DFT results

scheelite-type ScVO4 [No. 88], tellurium incorporated on the scandium sublattice (Te_Sc), 1 in 10; DFT-r2SCAN; substitution energy E_sub 9.2 eV
orthorhombic AlSiP3 [No. 62], (001) surface plane, 12.1 Å film; HSE12s; calculated E_g (direct) 1.203 eV
monoclinic In8P6AsSb [No. 6], neutral phosphorus monovacancy (V_P) (site 2 of 6), 32-atom cell, from the pure elements; BLYP+D3 (remark: doubtful: it includes the strain energy of another functional's geometry); formation enthalpy 1.6 eV
TeO3 [R-3c], Mn substituting for Te, 25% Mn; MS0; total spin moment per cell 1 μ_B; largest single-site spin moment (m_max) 2.249 μ_B
MnP-type NiSi, (001) surface plane, 13.8 Å film; DFT (LDA); density of electronic states g(E) within roughly 0.2 eV on either side of the Fermi level 0.399 states/eV per atom
NbAuAl [P63/mmc]; DFT-HSE06; density of electronic states g(E) within roughly 0.2 eV on either side of the Fermi level 0.398 states/eV per atom
monoclinic In3Ga4AlN8 [No. 6]; GW (G0W0 from r2SCAN); calculated largest E_g near the Fermi energy 1.743 eV; calculated energy gap between occupied and unoccupied states 1.743 eV
orthorhombic CoGa2 [No. 63]; r2SCAN+rVV10; ΔE_f -0.2 eV per atom